DFT results

crystal & symmetry & theory & mean atomic volume [Å³/atom] \\
\hline
CuAu5Si & P4/mmm & DFT (r2SCAN) & 16.9 \\
Pb$_{2}$MgNpO$_{6}$ & No. 12 & r2SCAN+U & 14.0 \\
K$_{5}$NaF$_{6}$ & No. 12 & DFT (r2SCAN) & 17.7 \\
RhIrPt & No. 107 & DFT (r2SCAN) & 14.4 \\